We ran PW91 on a neutral S monovacancy in CaSO4 (space group F-43m, No. 216) (24-atom cell) and found that its net μ_spin per cell is 6 μ_B and its largest local spin magnetic moment μ_spin is 1.210 μ_B.
When a neutral Y monovacancy (site 1 of 2) in InSc2Y3N6 (space group P2/m, No. 10) (24-atom cell) is calculated with r2SCAN (remark: doubtful), the net μ_spin per cell is 2.999 μ_B.
When N substituting for O (site 1 of 4) in ordered Zr0.25Ti0.75O2 (space group P2/m, No. 10) (1 in 16) is calculated with PBE, the net μ_spin per cell is 1 μ_B and the largest local spin magnetic moment μ_spin is 0.482 μ_B.
We ran LDA on As substituting for S in CdMgSSe (space group Pmm2) (1 in 8) and found that its net μ_spin per cell is 1 μ_B and its largest local spin magnetic moment μ_spin is 0.636 μ_B.